DFT results

HgBiSbF8 (Cm, monoclinic) was studied in DFT-HSE06 (remark: doubtful: it includes the strain energy of another functional's geometry), where its ΔH_mix relative to HgBi2F8 (C2/m) and HgSb2F8 (C2/m) equals 6.920 meV per atom.